Computed values

Q: What does r2SCAN meta-GGA give for Ag3AlF8 (C222)?
A: The volume is 15.4 Å³ per atom.

Q: What does DFT (PBEsol) give for PtPd3Fe4 (I4/mmm) (ferromagnetic configuration)?
A: The volume is 13.2 Å³ per atom.